Computed values

| crystal | case | method | remark | result |
|---|---|---|---|---|
| amorphous 5:1:6 indium-gallium-zinc oxide | O atom (bonded to 3 In and 1 Zn; 3.68 Å from the defect) at an O vacancy (charge 0; the missing O was bonded to 3 In; nearest metals In at 1.3 Å, In at 2.2 Å, In at 3.0 Å, Zn at 3.3 Å and In at 3.3 Å) | r2SCAN meta-GGA | not checked against measurements; a learned potential made the glass; includes a lasting rearrangement of the glass; with the core hole its sign may differ | initial-state O 1s binding energy relative to the average for oxygen in the defect-free film 0.68 eV; initial-state O 1s core-level binding energy shift relative to the same atom in the defect-free structure -0.06 eV |
| amorphous InGaZnO$_{4}$ (a-InGaZnO$_{4}$) | O atom (bonded to 1 In, 1 Ga and 2 Zn; to 1 In, 2 Ga and 1 Zn without the defect; 3.53 Å from the defect) at interstitial H (charge -1; as a hydroxyl; nearest metals Zn at 2.4 Å, Ga at 2.5 Å, Ga at 2.5 Å, In at 2.7 Å and Zn at 3.2 Å) | r2SCAN meta-GGA | not checked against measurements; a learned potential made the glass; metals trap two of the electrons, and in HSE06 such forms are almost never as stable as charge +1; includes a lasting rearrangement of the glass; without the cell's charged background, about 0.2 eV higher per unit of positive charge; with the core hole its sign may differ | initial-state O 1s binding energy relative to the average for oxygen in the defect-free film -0.07 eV; initial-state O 1s core-level binding energy shift relative to the same atom in the defect-free structure 0.17 eV |
| amorphous 2:2:1 indium-gallium-zinc oxide | O atom (neighbours Zn at 1.94 Å (which has 4 O), Ga at 1.98 Å (5 O), Ga at 2.00 Å (5 O), In at 2.36 Å (6 O)), defect-free quenched configuration #4 | r2SCAN meta-GGA | not checked against measurements; a learned potential made the glass | initial-state O 1s binding energy relative to the average for oxygen in the defect-free film 0.39 eV |
| amorphous In-Zn-O with In:Zn = 2:1 | O atom (bonded to 4 In; 3.21 Å from the defect) at an O vacancy (charge 0; the missing O was bonded to 3 In; nearest metals In at 1.7 Å, In at 1.8 Å, In at 2.8 Å, In at 3.3 Å and In at 3.7 Å) | r2SCAN meta-GGA | not checked against measurements; a learned potential made the glass; with the core hole its sign may differ | initial-state O 1s binding energy relative to the average for oxygen in the defect-free film 0.32 eV; initial-state O 1s core-level binding energy shift relative to the same atom in the defect-free structure 0.04 eV |
| amorphous 10:1:1 indium-gallium-zinc oxide | O atom (bonded to 4 In; 2.77 Å from the defect) at an O vacancy (charge +2; the missing O was bonded to 3 In; nearest metals In at 1.7 Å, In at 2.3 Å, In at 2.4 Å, In at 3.1 Å and In at 3.3 Å) | r2SCAN meta-GGA | not checked against measurements; a learned potential made the glass; includes a lasting rearrangement of the glass; without the cell's charged background, about 0.2 eV higher per unit of positive charge; with the core hole its sign may differ | initial-state O 1s binding energy relative to the average for oxygen in the defect-free film -0.24 eV; initial-state O 1s core-level binding energy shift relative to the same atom in the defect-free structure -0.02 eV |
| amorphous 3:2:1 indium-gallium-zinc oxide | O atom (bonded to 1 In, 2 Ga and 1 Zn; 2.90 Å from the defect) at an O vacancy (charge +2; the missing O was bonded to 2 In, 1 Ga and 1 Zn; nearest metals Zn at 2.5 Å, In at 2.8 Å, Ga at 2.8 Å, In at 3.3 Å and In at 3.5 Å) | r2SCAN meta-GGA | not checked against measurements; a learned potential made the glass; includes a lasting rearrangement of the glass; without the cell's charged background, about 0.2 eV higher per unit of positive charge; with the core hole its sign may differ | initial-state O 1s binding energy relative to the average for oxygen in the defect-free film 1.22 eV; initial-state O 1s core-level binding energy shift relative to the same atom in the defect-free structure 0.10 eV |
| amorphous 1:3:2 indium-gallium-zinc oxide | O atom (bonded to 1 In, 1 Ga and 1 Zn; 3.66 Å from the defect) at interstitial H (charge -1; as H on metal; nearest metals Zn at 1.8 Å, In at 1.9 Å, Ga at 2.7 Å, In at 3.2 Å and Ga at 3.2 Å) | r2SCAN meta-GGA | not checked against measurements; a learned potential made the glass; usually not the lowest form at this charge; without the cell's charged background, about 0.2 eV higher per unit of positive charge; with the core hole its sign may differ | initial-state O 1s binding energy relative to the average for oxygen in the defect-free film -0.35 eV; initial-state O 1s core-level binding energy shift relative to the same atom in the defect-free structure 0.16 eV |
| amorphous In-Ga oxide (In:Ga = 3:1) | O atom (of a hydroxyl; neighbours Ga at 1.92 Å (which has 5 O), In at 2.14 Å (6 O), In at 2.25 Å (6 O); H at 1.021 Å; 1.02 Å from the defect) at interstitial H (charge +1; as a hydroxyl; nearest metals Ga at 2.4 Å, In at 2.5 Å, Ga at 2.5 Å, In at 2.5 Å and In at 2.6 Å) | r2SCAN meta-GGA | not checked against measurements; a learned potential made the glass; the structure isn't a minimum in HSE06; without the cell's charged background, about 0.2 eV higher per unit of positive charge; with the core hole its sign may differ | initial-state O 1s binding energy relative to the average for oxygen in the defect-free film 0.67 eV; initial-state O 1s core-level binding energy shift relative to the same atom in the defect-free structure 1.66 eV |
| amorphous In-Ga-O with In:Ga = 1:1 | O atom (bonded to 1 In and 2 Ga; 3.08 Å from the defect) at an O vacancy (charge 0; the missing O was bonded to 2 In and 1 Ga; nearest metals In at 1.6 Å, In at 1.8 Å, Ga at 2.2 Å, Ga at 3.6 Å and Ga at 3.7 Å) | r2SCAN meta-GGA | not checked against measurements; a learned potential made the glass; with the core hole its sign may differ | initial-state O 1s binding energy relative to the average for oxygen in the defect-free film -0.40 eV; initial-state O 1s core-level binding energy shift relative to the same atom in the defect-free structure -0.04 eV |
| amorphous In$_{2}$O$_{3}$ (a-In$_{2}$O$_{3}$) | O atom (bonded to 3 In; 3.75 Å from the defect) at interstitial H (charge -1; as H on metal; nearest metals In at 1.8 Å, In at 1.9 Å, In at 2.8 Å, In at 2.9 Å and In at 3.5 Å) | r2SCAN meta-GGA | not checked against measurements; a learned potential made the glass; usually not the lowest form at this charge; without the cell's charged background, about 0.2 eV higher per unit of positive charge; with the core hole its sign may differ | initial-state O 1s binding energy relative to the average for oxygen in the defect-free film 0.14 eV; initial-state O 1s core-level binding energy shift relative to the same atom in the defect-free structure 0.09 eV |
| amorphous 4:1:1 indium-gallium-zinc oxide | O atom (bonded to 3 In and 1 Zn; 3.71 Å from the defect) at an O vacancy (charge +2; the missing O was bonded to 1 In, 1 Ga and 2 Zn; nearest metals In at 2.3 Å, Zn at 2.4 Å, Zn at 2.5 Å, Ga at 3.1 Å and Zn at 3.2 Å) | r2SCAN meta-GGA | not checked against measurements; a learned potential made the glass; includes a lasting rearrangement of the glass; without the cell's charged background, about 0.2 eV higher per unit of positive charge; with the core hole its sign may differ | initial-state O 1s binding energy relative to the average for oxygen in the defect-free film -0.14 eV; initial-state O 1s core-level binding energy shift relative to the same atom in the defect-free structure 0.01 eV |
| amorphous 2:1:2 indium-gallium-zinc oxide | O atom (neighbours Ga at 1.91 Å (which has 5 O), In at 2.04 Å (5 O), In at 2.19 Å (6 O); 3.23 Å from the defect) at an O vacancy holding one H (charge -1; as H on metal; the missing O was bonded to 3 In; nearest metals In at 2.1 Å, In at 2.1 Å, In at 2.2 Å, Ga at 3.3 Å and In at 3.3 Å) | r2SCAN meta-GGA | not checked against measurements; a learned potential made the glass; metals trap two of the electrons, and in HSE06 such forms are almost never as stable as charge +1; without the cell's charged background, about 0.2 eV higher per unit of positive charge; with the core hole its sign may differ | initial-state O 1s binding energy relative to the average for oxygen in the defect-free film -0.84 eV; initial-state O 1s core-level binding energy shift relative to the same atom in the defect-free structure -0.75 eV |
| amorphous 2:1:1 indium-gallium-zinc oxide | O atom (neighbours Ga at 1.92 Å (which has 5 O), In at 2.05 Å (5 O), In at 2.16 Å (6 O); 2.69 Å from the defect) at interstitial H (charge -1; as H on metal; nearest metals Zn at 1.5 Å, Ga at 2.1 Å, In at 2.6 Å, In at 3.2 Å and Ga at 3.5 Å) | r2SCAN meta-GGA | not checked against measurements; a learned potential made the glass; usually not the lowest form at this charge; without the cell's charged background, about 0.2 eV higher per unit of positive charge; with the core hole its sign may differ | initial-state O 1s binding energy relative to the average for oxygen in the defect-free film -0.36 eV; initial-state O 1s core-level binding energy shift relative to the same atom in the defect-free structure -0.31 eV |
| amorphous In-Zn-O with In:Zn = 1:3 | O atom (bonded to 1 In and 3 Zn; 2.76 Å from the defect) at an O vacancy holding two H (charge +2; as one H on metal and a hydroxyl; the missing O was bonded to 2 In and 2 Zn; nearest metals Zn at 1.8 Å, Zn at 2.3 Å, In at 2.5 Å, In at 2.6 Å and Zn at 2.8 Å) | r2SCAN meta-GGA | not checked against measurements; a learned potential made the glass; without the cell's charged background, about 0.2 eV higher per unit of positive charge; with the core hole its sign may differ | initial-state O 1s binding energy relative to the average for oxygen in the defect-free film 0.71 eV; initial-state O 1s core-level binding energy shift relative to the same atom in the defect-free structure 0.12 eV |
| amorphous In-Zn-O with In:Zn = 1:1 | O atom (bonded to 3 In and 1 Zn; 3.96 Å from the defect) at an O vacancy (charge +2; the missing O was bonded to 3 In and 2 Zn; nearest metals In at 2.0 Å, In at 2.4 Å, Zn at 2.5 Å, Zn at 2.7 Å and In at 2.7 Å) | r2SCAN meta-GGA | not checked against measurements; a learned potential made the glass; without the cell's charged background, about 0.2 eV higher per unit of positive charge; with the core hole its sign may differ | initial-state O 1s binding energy relative to the average for oxygen in the defect-free film -0.22 eV; initial-state O 1s core-level binding energy shift relative to the same atom in the defect-free structure 0.01 eV |
| amorphous 1:3:6 indium-gallium-zinc oxide | O atom (bonded to 1 Ga and 3 Zn; 2.92 Å from the defect) at interstitial H (charge +1; as a hydroxyl; nearest metals Zn at 2.5 Å, Zn at 2.7 Å, In at 2.7 Å, Zn at 2.7 Å and Ga at 2.8 Å) | r2SCAN meta-GGA | not checked against measurements; a learned potential made the glass; includes a lasting rearrangement of the glass; without the cell's charged background, about 0.2 eV higher per unit of positive charge; with the core hole its sign may differ | initial-state O 1s binding energy relative to the average for oxygen in the defect-free film 0.08 eV; initial-state O 1s core-level binding energy shift relative to the same atom in the defect-free structure 0.13 eV |
| amorphous Ga2O3 | O atom (bonded to 3 Ga; 3.84 Å from the defect) at an O vacancy (charge 0; the missing O was bonded to 3 Ga; nearest metals Ga at 1.5 Å, Ga at 1.7 Å, Ga at 2.2 Å, Ga at 3.3 Å and Ga at 3.5 Å) | r2SCAN meta-GGA | not checked against measurements; a learned potential made the glass; with the core hole its sign may differ | initial-state O 1s binding energy relative to the average for oxygen in the defect-free film -0.23 eV; initial-state O 1s core-level binding energy shift relative to the same atom in the defect-free structure 0.04 eV |